a-In–Ga–Zn–O with cation ratio In:Ga:Zn = 2:2:1, random O atom, in the absence of defects | r2SCAN with half a core hole (remark: such values missed their lab check; a learned potential made the glass) | centre of gravity of the oxygen K-edge absorption spectrum in the range 528–548 eV (broadened by 1 eV, calibrated to the experimental ZnO peak), mean for the 7 sites with 2 In and 1 Ga nearest neighbours 538.51 eV | centre of gravity of the oxygen K-edge absorption spectrum in the range 528–548 eV (broadened by 1 eV, calibrated to the experimental ZnO peak), mean for the 3 sites with 3 In and 1 Zn nearest neighbours 538.69 eV | centre of gravity of the oxygen K-edge absorption spectrum in the range 528–548 eV (broadened by 1 eV, calibrated to the experimental ZnO peak), mean for the 4 sites with 1 In and 2 Ga nearest neighbours 538.89 eV | E_centroid (O K-edge XAS, 528–548 eV, 1 eV broadening, calibrated to expt. ZnO peak, avg. of the 6 sites bonded to 1 In + 1 Ga + 1 Zn) 538.76 eV
a-In–Ga–Zn–O with cation ratio In:Ga:Zn = 1:3:6, O atom (of those within 4 Å) whose 1s level changes most at an O vacancy (charge +2) | LAK with a full core hole on r2SCAN geometries (remark: such values missed their lab check; a learned potential made the glass; some sites aren't minima in HSE06; some sites include a lasting rearrangement of the glass) | E_centroid (O K-edge XAS, 528–548 eV, 1 eV broadening, calibrated to expt. ZnO peak, avg. of the 3 sites bonded to 1 In + 1 Ga + 1 Zn) 538.43 eV | E_centroid (O K-edge XAS, 528–548 eV, 1 eV broadening, calibrated to expt. ZnO peak, avg. of the 4 sites bonded to 1 In + 1 Ga + 2 Zn) 538.45 eV | O K-edge XANES onset energy shift with respect to the same atom in the defect-free host, 17-site average -0.30 eV | ΔE_onset (O K-edge XAS, same atom with defect minus without, min over 17 sites) -1.20 eV | shift of the O K-edge absorption threshold with respect to the same atom in the absence of the defect, maximum across 17 sites 0.37 eV | 1σ dispersion of the change in onset position of the oxygen K absorption edge over 17 sites 0.45 eV